[DFT-r2SCAN] non-crystalline In–Ga–Zn oxide with [In]:[Ga]:[Zn] = 5:1:6, O atom (bonded to 1 In, 1 Ga and 1 Zn; 3.14 Å from the defect) at an O vacancy holding two H (charge +2; as one H on metal and a hydroxyl; the missing O was bonded to 2 In and 1 Ga; nearest metals Ga at 1.8 Å, In at 2.3 Å, In at 2.4 Å, Zn at 3.4 Å and Zn at 3.7 Å) (remark: not checked against measurements; a learned potential made the glass; without the cell's charged background, about 0.2 eV higher per unit of positive charge; with the core hole its sign may differ): initial-state O 1s binding-energy shift (relative to its element's mean in the defect-free film) = -0.07 eV, initial-state O 1s binding-energy shift (relative to the same atom without the defect) = 0.13 eV
[DFT-r2SCAN] a-GaZnO (Ga:Zn = 1:5), O atom (bonded to 1 Ga and 2 Zn; 3.33 Å from the defect) at an O vacancy holding one H (charge +1; as H on metal; the missing O was bonded to 1 Ga and 2 Zn; nearest metals Ga at 1.7 Å, Zn at 1.9 Å, Zn at 2.1 Å, Ga at 3.2 Å and Zn at 3.2 Å) (remark: not checked against measurements; a learned potential made the glass; without the cell's charged background, about 0.2 eV higher per unit of positive charge; with the core hole its sign may differ): initial-state O 1s binding-energy shift (relative to its element's mean in the defect-free film) = 0.07 eV, initial-state O 1s binding-energy shift (relative to the same atom without the defect) = 0.17 eV
[DFT-r2SCAN] non-crystalline In–Ga–Zn oxide with [In]:[Ga]:[Zn] = 2:1:2, O atom (bonded to 3 In and 1 Zn; 2.62 Å from the defect) at an O vacancy holding one H (charge -1; as H on metal; the missing O was bonded to 3 In and 1 Zn; nearest metals In at 1.8 Å, In at 2.2 Å, Zn at 2.2 Å, In at 2.3 Å and Zn at 3.7 Å) (remark: not checked against measurements; a learned potential made the glass; it may ionize in a larger cell; metals trap two of the electrons, and in HSE06 such forms are almost never as stable as charge +1; without the cell's charged background, about 0.2 eV higher per unit of positive charge; with the core hole its sign may differ): initial-state O 1s binding-energy shift (relative to its element's mean in the defect-free film) = -0.27 eV, initial-state O 1s binding-energy shift (relative to the same atom without the defect) = 0.08 eV
[DFT-r2SCAN] a-InZnO (In:Zn = 1:3), O atom (bonded to 2 In and 2 Zn; 3.39 Å from the defect) at an O vacancy with one H 3.7 Å away (charge -1; as H on metal; the missing O was bonded to 4 Zn; the metals nearest to the vacant site are Zn at 1.3 Å, Zn at 1.7 Å, Zn at 1.7 Å, Zn at 2.8 Å and In at 3.3 Å) (remark: not checked against measurements; a learned potential made the glass; it may ionize in a larger cell; metals trap two of the electrons, and in HSE06 such forms are almost never as stable as charge +1; includes a lasting rearrangement of the glass; without the cell's charged background, about 0.2 eV higher per unit of positive charge; with the core hole its sign may differ): initial-state O 1s binding-energy shift (relative to its element's mean in the defect-free film) = -0.03 eV, initial-state O 1s binding-energy shift (relative to the same atom without the defect) = -0.01 eV
[DFT-r2SCAN] amorphous In-Ga-Zn oxide (In:Ga:Zn = 1:4:1), O atom (bonded to 1 In and 2 Ga; 2.94 Å from the defect) at an O vacancy (charge 0; the missing O was bonded to 2 Ga and 1 Zn; nearest metals Ga at 1.6 Å, Zn at 1.7 Å, Ga at 2.2 Å, Ga at 2.6 Å and In at 3.3 Å) (remark: not checked against measurements; a learned potential made the glass; with the core hole its sign may differ): initial-state O 1s binding-energy shift (relative to its element's mean in the defect-free film) = 0.57 eV, initial-state O 1s binding-energy shift (relative to the same atom without the defect) = 0.11 eV
[DFT-r2SCAN] a-GaZnO (Ga:Zn = 1:1), O atom (bonded to 2 Ga and 1 Zn; 3.67 Å from the defect) at interstitial H (charge +1; as a hydroxyl; nearest metals Ga at 2.4 Å, Zn at 2.5 Å, Ga at 2.6 Å, Zn at 3.1 Å and Zn at 3.1 Å) (remark: not checked against measurements; a learned potential made the glass; includes a lasting rearrangement of the glass; without the cell's charged background, about 0.2 eV higher per unit of positive charge; with the core hole its sign may differ): initial-state O 1s binding-energy shift (relative to its element's mean in the defect-free film) = 0.43 eV, initial-state O 1s binding-energy shift (relative to the same atom without the defect) = 0.11 eV
[DFT-r2SCAN] a-InZnO (In:Zn = 5:1), O atom (bonded to 4 In; 2.99 Å from the defect) at interstitial H (charge +1; as a hydroxyl; nearest metals In at 2.6 Å, In at 2.8 Å, In at 2.9 Å, In at 2.9 Å and In at 3.1 Å) (remark: not checked against measurements; a learned potential made the glass; without the cell's charged background, about 0.2 eV higher per unit of positive charge; with the core hole its sign may differ): initial-state O 1s binding-energy shift (relative to its element's mean in the defect-free film) = 0.15 eV, initial-state O 1s binding-energy shift (relative to the same atom without the defect) = 0.13 eV
[DFT-r2SCAN] amorphous Ga-Zn oxide (Ga:Zn = 1:2), O atom (bonded to 1 Ga and 3 Zn; 2.62 Å from the defect) at an O vacancy holding one H (charge +1; as H on metal; the missing O was bonded to 1 Ga and 3 Zn; nearest metals Zn at 1.7 Å, Zn at 2.3 Å, Zn at 2.5 Å, Zn at 2.6 Å and Ga at 3.3 Å) (remark: not checked against measurements; a learned potential made the glass; includes a lasting rearrangement of the glass; without the cell's charged background, about 0.2 eV higher per unit of positive charge; with the core hole its sign may differ): initial-state O 1s binding-energy shift (relative to its element's mean in the defect-free film) = -0.02 eV, initial-state O 1s binding-energy shift (relative to the same atom without the defect) = 0.28 eV
[DFT-r2SCAN] non-crystalline In–Ga–Zn oxide with [In]:[Ga]:[Zn] = 1:2:1, O atom (bonded to 1 In and 2 Ga; 3.24 Å from the defect) at an O vacancy (charge 0; the missing O was bonded to 1 In, 1 Ga and 1 Zn; nearest metals Ga at 1.6 Å, Zn at 1.8 Å, In at 2.5 Å, Zn at 3.2 Å and Ga at 3.3 Å) (remark: not checked against measurements; a learned potential made the glass; with the core hole its sign may differ): initial-state O 1s binding-energy shift (relative to its element's mean in the defect-free film) = 0.77 eV, initial-state O 1s binding-energy shift (relative to the same atom without the defect) = 0.31 eV
[DFT-r2SCAN] a-InGaO (In:Ga = 2:1), O atom (bonded to 2 In and 2 Ga; 2.85 Å from the defect) at an O vacancy holding two H (charge 0; as two H on metals; the missing O was bonded to 1 In and 2 Ga; nearest metals Ga at 1.9 Å, Ga at 2.0 Å, In at 2.5 Å, In at 3.1 Å and In at 3.3 Å) (remark: not checked against measurements; a learned potential made the glass; with the core hole its sign may differ): initial-state O 1s binding-energy shift (relative to its element's mean in the defect-free film) = -0.04 eV, initial-state O 1s binding-energy shift (relative to the same atom without the defect) = 0.12 eV
[DFT-r2SCAN] low-density a-InGaZnO4 model with ρ = 5.53 g·cm⁻³, O atom (bonded to 1 In, 1 Ga and 1 Zn; 2.80 Å from the defect) at an O vacancy holding one H (charge -1; as H on metal; the missing O was bonded to 1 Ga and 2 Zn; nearest metals Zn at 1.2 Å, Zn at 1.8 Å, Ga at 1.9 Å, Zn at 3.3 Å and Ga at 3.8 Å) (remark: not checked against measurements; a learned potential made the glass; it may ionize in a larger cell; metals trap two of the electrons, and in HSE06 such forms are almost never as stable as charge +1; without the cell's charged background, about 0.2 eV higher per unit of positive charge; with the core hole its sign may differ): initial-state O 1s binding-energy shift (relative to its element's mean in the defect-free film) = -0.40 eV, initial-state O 1s binding-energy shift (relative to the same atom without the defect) = -0.14 eV
[DFT-r2SCAN] non-crystalline In–Ga–Zn oxide with [In]:[Ga]:[Zn] = 2:3:1, O atom (bonded to 2 Ga and 1 Zn; 3.10 Å from the defect) at an O vacancy holding one H (charge -1; as H on metal; the missing O was bonded to 1 In, 2 Ga and 1 Zn; nearest metals In at 1.6 Å, Ga at 2.0 Å, Ga at 2.1 Å, Zn at 2.7 Å and Ga at 3.5 Å) (remark: not checked against measurements; a learned potential made the glass; it may ionize in a larger cell; metals trap two of the electrons, and in HSE06 such forms are almost never as stable as charge +1; without the cell's charged background, about 0.2 eV higher per unit of positive charge; with the core hole its sign may differ): initial-state O 1s binding-energy shift (relative to its element's mean in the defect-free film) = 0.03 eV, initial-state O 1s binding-energy shift (relative to the same atom without the defect) = 0.12 eV
[DFT-r2SCAN] amorphous In-Ga oxide (In:Ga = 3:1), O atom (bonded to 4 In; 3.31 Å from the defect) at an O vacancy (charge 0; the missing O was bonded to 4 In; nearest metals In at 1.5 Å, In at 2.2 Å, In at 2.2 Å, In at 2.5 Å and In at 3.7 Å) (remark: not checked against measurements; a learned potential made the glass; with the core hole its sign may differ): initial-state O 1s binding-energy shift (relative to its element's mean in the defect-free film) = 0.36 eV, initial-state O 1s binding-energy shift (relative to the same atom without the defect) = 0.23 eV
[DFT-r2SCAN] a-InZnO (In:Zn = 1:5), O atom (bonded to 4 Zn; 2.82 Å from the defect) at interstitial H (charge -1; as H on metal; nearest metals Zn at 1.7 Å, Zn at 1.7 Å, Zn at 2.6 Å, In at 2.6 Å and In at 3.3 Å) (remark: not checked against measurements; a learned potential made the glass; usually not the lowest form at this charge; without the cell's charged background, about 0.2 eV higher per unit of positive charge; with the core hole its sign may differ): initial-state O 1s binding-energy shift (relative to its element's mean in the defect-free film) = -0.37 eV, initial-state O 1s binding-energy shift (relative to the same atom without the defect) = -0.18 eV
[DFT-r2SCAN] a-GaZnO (Ga:Zn = 2:1), O atom (bonded to 2 Ga and 1 Zn; 3.22 Å from the defect) at interstitial H (charge +1; as a hydroxyl; nearest metals Ga at 2.3 Å, Zn at 2.5 Å, Zn at 2.5 Å, Ga at 2.9 Å and Ga at 3.1 Å) (remark: not checked against measurements; a learned potential made the glass; without the cell's charged background, about 0.2 eV higher per unit of positive charge; with the core hole its sign may differ): initial-state O 1s binding-energy shift (relative to its element's mean in the defect-free film) = 0.21 eV, initial-state O 1s binding-energy shift (relative to the same atom without the defect) = 0.06 eV
[DFT-r2SCAN] non-crystalline In–Ga–Zn oxide with [In]:[Ga]:[Zn] = 2:1:1, O atom (bonded to 2 In, 1 Ga and 1 Zn; 2.77 Å from the defect) at an O vacancy holding one H (charge -1; as H on metal; the missing O was bonded to 1 In, 1 Ga and 1 Zn; nearest metals Ga at 1.5 Å, In at 1.8 Å, Zn at 2.1 Å, In at 3.6 Å and In at 3.6 Å) (remark: not checked against measurements; a learned potential made the glass; it may ionize in a larger cell; metals trap two of the electrons, and in HSE06 such forms are almost never as stable as charge +1; without the cell's charged background, about 0.2 eV higher per unit of positive charge; with the core hole its sign may differ): initial-state O 1s binding-energy shift (relative to its element's mean in the defect-free film) = -0.22 eV, initial-state O 1s binding-energy shift (relative to the same atom without the defect) = 0.06 eV
[DFT-r2SCAN] amorphous In-Ga-Zn oxide (In:Ga:Zn = 2:1:3), O atom (bonded to 3 In and 2 Zn; to 3 In and 1 Zn without the defect; 2.75 Å from the defect) at an O vacancy (charge 0; the missing O was bonded to 2 In and 2 Zn; nearest metals Zn at 1.4 Å, In at 1.8 Å, Zn at 1.9 Å, In at 2.5 Å and In at 3.5 Å) (remark: not checked against measurements; a learned potential made the glass; with the core hole its sign may differ): initial-state O 1s binding-energy shift (relative to its element's mean in the defect-free film) = -0.07 eV, initial-state O 1s binding-energy shift (relative to the same atom without the defect) = 0.09 eV
[DFT-r2SCAN] a-InZnO (In:Zn = 1:1), O atom (bonded to 2 In and 2 Zn; 3.58 Å from the defect) at interstitial H (charge -1; as H on metal; nearest metals Zn at 1.6 Å, In at 2.0 Å, Zn at 2.4 Å, Zn at 2.7 Å and Zn at 3.1 Å) (remark: not checked against measurements; a learned potential made the glass; usually not the lowest form at this charge; includes a lasting rearrangement of the glass; without the cell's charged background, about 0.2 eV higher per unit of positive charge; with the core hole its sign may differ): initial-state O 1s binding-energy shift (relative to its element's mean in the defect-free film) = 0.08 eV, initial-state O 1s binding-energy shift (relative to the same atom without the defect) = -0.05 eV
[DFT-r2SCAN] a-InGaO (In:Ga = 1:2), O atom (bonded to 1 In and 2 Ga; 3.27 Å from the defect) at interstitial H (charge -1; as a hydroxyl; nearest metals Ga at 2.3 Å, Ga at 2.4 Å, Ga at 2.6 Å, Ga at 3.0 Å and In at 3.3 Å) (remark: not checked against measurements; a learned potential made the glass; metals trap two of the electrons, and in HSE06 such forms are almost never as stable as charge +1; without the cell's charged background, about 0.2 eV higher per unit of positive charge; with the core hole its sign may differ): initial-state O 1s binding-energy shift (relative to its element's mean in the defect-free film) = 0.37 eV, initial-state O 1s binding-energy shift (relative to the same atom without the defect) = 0.20 eV
[DFT-r2SCAN] amorphous Ga2O3, O atom (bonded to 3 Ga; 3.64 Å from the defect) at an O vacancy holding one H (charge -1; as H on metal; the missing O was bonded to 3 Ga; nearest metals Ga at 1.9 Å, Ga at 2.0 Å, Ga at 2.2 Å, Ga at 3.0 Å and Ga at 3.2 Å) (remark: not checked against measurements; a learned potential made the glass; metals trap two of the electrons; without the cell's charged background, about 0.2 eV higher per unit of positive charge; with the core hole its sign may differ): initial-state O 1s binding-energy shift (relative to its element's mean in the defect-free film) = -0.93 eV, initial-state O 1s binding-energy shift (relative to the same atom without the defect) = -0.20 eV
[DFT-r2SCAN] non-crystalline In–Ga–Zn oxide with [In]:[Ga]:[Zn] = 5:1:3, O atom (bonded to 4 In and 1 Zn; 3.44 Å from the defect) at two interstitial H from a split H2 (charge 0; as one H on metal and a hydroxyl; the metals nearest to either H are Zn at 1.7 Å, Zn at 2.0 Å, In at 2.5 Å, In at 2.6 Å and In at 2.6 Å) (remark: not checked against measurements; a learned potential made the glass; with the core hole its sign may differ): initial-state O 1s binding-energy shift (relative to its element's mean in the defect-free film) = -0.04 eV, initial-state O 1s binding-energy shift (relative to the same atom without the defect) = 0.16 eV
[DFT-r2SCAN] a-InGaO (In:Ga = 1:1), O atom (bonded to 1 In and 2 Ga; 3.46 Å from the defect) at interstitial H (charge +1; as a hydroxyl; nearest metals Ga at 2.4 Å, Ga at 2.4 Å, In at 2.8 Å, In at 2.9 Å and Ga at 3.0 Å) (remark: not checked against measurements; a learned potential made the glass; includes a lasting rearrangement of the glass; without the cell's charged background, about 0.2 eV higher per unit of positive charge; with the core hole its sign may differ): initial-state O 1s binding-energy shift (relative to its element's mean in the defect-free film) = 0.21 eV, initial-state O 1s binding-energy shift (relative to the same atom without the defect) = 0.23 eV
[DFT-r2SCAN] non-crystalline In–Ga–Zn oxide with [In]:[Ga]:[Zn] = 10:1:1, O atom (bonded to 3 In and 1 Zn; 2.88 Å from the defect) at an O vacancy holding one H (charge -1; as H on metal; the missing O was bonded to 4 In; nearest metals In at 1.7 Å, In at 1.9 Å, In at 2.6 Å, In at 2.6 Å and In at 4.0 Å) (remark: not checked against measurements; a learned potential made the glass; it may ionize in a larger cell; metals trap two of the electrons, and in HSE06 such forms are almost never as stable as charge +1; without the cell's charged background, about 0.2 eV higher per unit of positive charge; with the core hole its sign may differ): initial-state O 1s binding-energy shift (relative to its element's mean in the defect-free film) = 0.21 eV, initial-state O 1s binding-energy shift (relative to the same atom without the defect) = -0.09 eV
[DFT-r2SCAN] non-crystalline In–Ga–Zn oxide with [In]:[Ga]:[Zn] = 3:2:1, O atom (bonded to 2 Ga and 1 Zn; 3.52 Å from the defect) at interstitial H (charge +1; as a hydroxyl; nearest metals Ga at 2.4 Å, Zn at 2.5 Å, Ga at 2.8 Å, Zn at 2.9 Å and Ga at 3.1 Å) (remark: not checked against measurements; a learned potential made the glass; without the cell's charged background, about 0.2 eV higher per unit of positive charge; with the core hole its sign may differ): initial-state O 1s binding-energy shift (relative to its element's mean in the defect-free film) = 0.28 eV, initial-state O 1s binding-energy shift (relative to the same atom without the defect) = -0.04 eV